| crystal | case | functional | remark | result |
|---|---|---|---|---|
| bare rutile TiO2(110) | ordered monolayer of the alcohol C4H10O (R-OH → RO* + H*, R = butyl, H* on a surface anion), 2.61 molecules per nm², 1 per cell | rev-vdW-DF2 | sensitive to the slab's thickness | number of gauche bonds in the tails 0 per cell; mean number of bonds to the surface 1 per molecule; bond length from the molecule's O to the surface's Ti 1.82 Å |
| bare Pt(111) | ordered monolayer of the phosphonic acid C10H6F17O3P (R-PO(OH)2 → RPO3H* + ½ H2, R = 1H,1H,2H,2H-perfluorodecyl), 3.75 molecules per nm², 1 per cell | rev-vdW-DF2 | - | number of gauche bonds in the tails 0 per cell; mean number of bonds to the surface 2 per molecule; mean bond length from the molecule's O to the surface's Pt 2.16 Å |
| pristine (111) facet of Al | ordered monolayer of the sulfonic acid C10H5F17O3S (R-SO3H → RSO3* + ½ H2, R = 1H,1H,2H,2H-perfluorodecyl), 3.63 molecules per square nanometre, with 1 in the computational cell | rev-vdW-DF2 | - | number of gauche bonds in the tails 0 per cell; mean number of bonds to the surface 2 per molecule; mean bond length from the molecule's O to the surface's Al 1.94 Å |
| pristine (111) facet of Rh | ordered monolayer of the phosphonic acid C10H6F17O3P (R-PO(OH)2 → RPO3H* + ½ H2, R = 1H,1H,2H,2H-perfluorodecyl), 2.68 molecules per square nanometre, with 1 in the computational cell | rev-vdW-DF2 | - | number of gauche bonds in the tails 0 per cell; mean number of bonds to the surface 2 per molecule; mean bond length from the molecule's O to the surface's Rh 2.14 Å |
| pristine (111) facet of Ag | ordered monolayer of the sulfonic acid C12H26O3S (R-SO3H → RSO3* + ½ H2, R = dodecyl), 3.97 molecules per square nanometre, with 2 in the computational cell | rev-vdW-DF2 | - | number of gauche bonds in the tails 0 per cell; mean number of bonds to the surface 3 per molecule; mean bond length from the molecule's O to the surface's Ag 2.33 Å |
| clean RuAl(110) surface | ordered monolayer of the thiol C4H10S (R-SH → RS* + ½ H2, R = butyl), 3.19 molecules per square nanometre, with 2 in the computational cell | rev-vdW-DF2 | r2SCAN+rVV10's magnetism here may be an artefact | number of gauche bonds in the tails 0 per cell; mean number of bonds to the surface 2 per molecule; mean bond length from the molecule's S to the surface's Ru 2.33 Å |
| pristine (110) facet of Cu | ordered monolayer of the thiol C4H10S (R-SH → RS* + ½ H2, R = butyl), 4.46 molecules per square nanometre, with 2 in the computational cell | rev-vdW-DF2 | without the metal adatoms that real thiolates bind | number of gauche bonds in the tails 0 per cell; mean number of bonds to the surface 2 per molecule; mean bond length from the molecule's S to the surface's Cu 2.24 Å |
| pristine (111) facet of Ir | ordered monolayer of the alkyne C10H18 (R-C≡CH → RCC* + ½ H2, R = octyl), 4.49 molecules per square nanometre, with 2 in the computational cell | rev-vdW-DF2 | - | number of gauche bonds in the tails 0 per cell; mean number of bonds to the surface 5 per molecule; mean bond length from the molecule's C to the surface's Ir 2.13 Å |
| clean GaN(101̄0) surface | ordered monolayer of the carboxylic acid C5H10O2 (R-COOH → RCOO* + H*, R = butyl, H* on a surface anion), 2.43 molecules per square nanometre, with 2 in the computational cell | rev-vdW-DF2 | - | number of gauche bonds in the tails 0 per cell; mean number of bonds to the surface 2 per molecule; mean bond length from the molecule's O to the surface's Ga 1.99 Å |